First-principles data

Formula & Case & Theory & Remark & Energy relative to AbC AbC stacking [meV per unit cell] & Interlayer spacing between the facing atomic planes [Å] & Electrostatic potential step (vacuum above minus below) [mV] \\
\hline
parallel bilayer of MgBr2 on HfSe2 with its upper layer shifted 7/12 of the cell's long diagonal from AbC CaB stacking & stacking written bottom to top (capitals = anions), both layers on one strained lattice, AbC AbC at 1/3 & r2SCAN+rVV10 & not checked against measurements & 13.03 & 3.348 & 76.3 \\